First-principles data

HSE06 on r2SCAN+rVV10 geometries gives a Pca2_1 ZrO2 (001) slab in vacuum (2 cation layers) (after in-plane cell relaxation, using pre-relaxation areas, no surface passivation, c as polar axis, P+ and P− faces as cut) (remark: not checked against measurements) an energy of the crystal that it was cut from relative to the bulk monoclinic (P21/c) phase of 62.7 meV per cation.
one-shot HSE06 on r2SCAN+rVV10 orbitals and geometries gives a substrate-free HfO2 film 6 cation layers thick, cut parallel to the (001) plane of the tetragonal P42/nmc crystal (indexed in a 3.6 × 3.6 × 5.2 Å basis, double-sided NH3 adsorption, 1 per side per 25 Å² cell) (remark: not checked against measurements) an energy of the crystal that it was cut from relative to the bulk monoclinic (P21/c) phase of 155.5 meV per cation.
r2SCAN on r2SCAN+rVV10 geometries predicts that a substrate-free Hf0.5Zr0.5O2 film 5 cation layers thick, cut parallel to the (101) plane of the tetragonal P42/nmc crystal (cations ordered in alternating Hf and Zr planes, 4 H2O added to each face of the 45 Å² surface cell, Miller indices for a 3.6 × 3.6 × 5.2 Å cell) (remark: not checked against measurements) has an energy of the crystal that it was cut from relative to the bulk monoclinic (P21/c) phase of 114.1 meV per cation.